Σ31 (651)[-111] symmetric tilt grain boundary in bcc Fe / DFT-r2SCAN (remark: this method missed its lab check; r2SCAN probably overstates its magnetism; may depend on the cell's size) / σGB (grain boundary energy) 1.105 J m⁻² / V_exc/A 0.14 angstrom
Σ13 [1̄11] symmetric tilt grain boundary with (431) boundary planes in RuAl (CsCl structure) / RPBE (remark: not checked against measurements) / σGB (grain boundary energy) 1.417 J m⁻²
Σ39 (752)[-111] symmetric tilt grain boundary in bcc Mo / DFT-r2SCAN (remark: this method missed its lab check) / grain boundary formation energy 2.092 J m⁻² / excess volume divided by interface area, δV 0.25 angstrom
the Σ55 (756)[11-2] symmetric tilt grain boundary in fcc Ir / DFT-r2SCAN (remark: this method missed its lab check) / σGB (grain boundary energy) 1.562 J m⁻² / V_exc/A 0.26 angstrom
the asymmetric 75° grain boundary (1 -4 2)/(-1 0 6) in L10 TiAl / DFT-r2SCAN (remark: not checked against measurements; sensitive to the k-points) / grain boundary formation energy 1.33 J m⁻²
Σ3 (111)[1-10] symmetric tilt grain boundary (coherent twin) in fcc Ag / DFT-r2SCAN (remark: this method missed its lab check) / grain boundary formation energy 0.007 J m⁻² / excess volume divided by interface area, δV 0.01 angstrom
Σ3 (112)[1-10] symmetric tilt grain boundary (coherent twin) in bcc W / DFT-r2SCAN (remark: this method missed its lab check) / grain boundary formation energy 0.831 J m⁻² / excess volume divided by interface area, δV 0.09 angstrom
(211) twin boundary in C11b WSi₂ / DFT-r2SCAN (remark: not checked against measurements) / grain boundary formation energy 1.596 J m⁻² / excess volume divided by interface area, δV 0.22 angstrom